DFT results

* GeNNaO (space group Pca2$_1$): PBEsol calculated min. direct gap 2.992 eV
* γ-TiCu (space group P4/nmm), (100) surface, 6.2 Å film: PBEsol (remark: doubtful: it includes the strain energy of another functional's geometry) γ$_{surf}$ 2.3 J/m²